DFT results

Calculations on the (110) surface of TiOsGe (titanium osmium germanide) [Ima2, no. 46] with r2SCAN meta-GGA yield a H2O adsorption energy ΔE_ads in the molecular state from r2SCAN of -1.07 eV.

With r2SCAN meta-GGA, we obtain for the (11-21) surface of CrCoAs (chromium cobalt arsenide) [P-62m, no. 189] a H2O adsorption energy ΔE_ads in the molecular state from r2SCAN of -0.74 eV.

With r2SCAN meta-GGA, we obtain for the (2-10) surface of Co-Ni compound Co2Ni13 [P-1, no. 2] a H2O adsorption energy ΔE_ads in the molecular state from r2SCAN of -0.46 eV.

Calculations on the stannite-type Cu2HgSnTe4(112) surface with r2SCAN meta-GGA yield a H2O adsorption energy ΔE_ads in the molecular state from r2SCAN of -0.26 eV.

Calculations on the (10-10) surface of Hf5Sn3B [P63/mcm] with r2SCAN meta-GGA yield a H2O adsorption energy ΔE_ads in the molecular state from r2SCAN of -0.95 eV.

Calculations on the (10-14) surface of HfZrC2 (hafnium zirconium carbide) [R-3m, no. 166] with r2SCAN meta-GGA yield a H2O adsorption energy ΔE_ads in the molecular state from r2SCAN of -0.70 eV.

Calculations on the (111) surface of Pt5Si2 [C2/c] with r2SCAN meta-GGA yield a H2O adsorption energy ΔE_ads in the molecular state from r2SCAN of -0.56 eV.

With r2SCAN meta-GGA, we obtain for the Zr3AsTe3(001) surface [P2_1/m, no. 11] a H2O adsorption energy ΔE_ads in the molecular state from r2SCAN of -0.80 eV.

Calculations on the (0001) surface of Ca-Mg-Al compound CaMg3Al8 [P3m1, no. 156] with r2SCAN meta-GGA yield a H2O adsorption energy ΔE_ads in the molecular state from r2SCAN of -0.78 eV.

With r2SCAN meta-GGA, we obtain for the (110) surface of Ta-Nb compound Ta3Nb [Fm-3m, no. 225] a H2O adsorption energy ΔE_ads in the molecular state from r2SCAN of -0.71 eV.

With r2SCAN meta-GGA, we obtain for the Sc4Sb3Te(010) surface [Cmmm, no. 65] a H2O adsorption energy ΔE_ads in the molecular state from r2SCAN of -0.85 eV.

With r2SCAN meta-GGA, we obtain for the (110) surface of Hf-Zr-Tc compound HfZrTc2 [Fm-3m, no. 225] a H2O adsorption energy ΔE_ads in the molecular state from r2SCAN of -0.69 eV.

Calculations on the (010) surface of Fe-Co compound Fe2Co13 [C2/m, no. 12] with r2SCAN meta-GGA yield a H2O adsorption energy ΔE_ads in the molecular state from r2SCAN of -0.58 eV.

Calculations on the (100) surface of NdCrO4 [I41/amd] with r2SCAN meta-GGA yield a H2O adsorption energy ΔE_ads in the molecular state from r2SCAN of -0.77 eV.

With r2SCAN meta-GGA, we obtain for the CdI2-type RhTe2(0001) surface a H2O adsorption energy ΔE_ads in the molecular state from r2SCAN of -0.11 eV.

Calculations on the (131) surface of Rh-Sn compound Rh5Sn [Cmmm, no. 65] with r2SCAN meta-GGA yield a H2O adsorption energy ΔE_ads in the molecular state from r2SCAN of -0.49 eV.

With r2SCAN meta-GGA, we obtain for the (110) surface of Mg-Rh-In compound Mg2RhIn5 [P4/mmm, no. 123] a H2O adsorption energy ΔE_ads in the molecular state from r2SCAN of -1.16 eV.

With r2SCAN meta-GGA, we obtain for the (0001) surface of rhombohedral Th2Fe7 [R-3m] a H2O adsorption energy ΔE_ads in the molecular state from r2SCAN of -0.71 eV.

With r2SCAN meta-GGA, we obtain for the (211) surface of Zr-Pt-Ga compound Zr4PtGa [P4/mcc, no. 124] a H2O adsorption energy ΔE_ads in the molecular state from r2SCAN of -1.11 eV.

Calculations on the (10-14) surface of HfZrN2 [R-3m] with r2SCAN meta-GGA yield a H2O adsorption energy ΔE_ads in the molecular state from r2SCAN of -0.70 eV.

Calculations on the (10-10) surface of Ta-Sn compound Ta8Sn [R-3, no. 148] with r2SCAN meta-GGA yield a H2O adsorption energy ΔE_ads in the molecular state from r2SCAN of -0.95 eV.

Calculations on the (101) surface of La-Ir-Pb compound La2Ir3Pb5 [Ibam, no. 72] with r2SCAN meta-GGA yield a H2O adsorption energy ΔE_ads in the molecular state from r2SCAN of -0.77 eV.

Calculations on the (112) surface of Ba-Au-Sn compound BaAuSn3 [I4mm, no. 107] with r2SCAN meta-GGA yield a H2O adsorption energy ΔE_ads in the molecular state from r2SCAN of -0.68 eV.

Calculations on the (101) surface of ScCoGe [Pnma] with r2SCAN meta-GGA yield a H2O adsorption energy ΔE_ads in the molecular state from r2SCAN of -0.95 eV.